formula; space group; theory; near-Fermi-level density of states (DOS, window half-width ≈ 0.4 eV) [states/eV per atom]
AsP; R-3m, No. 166; rMS-RPBEl; 0.155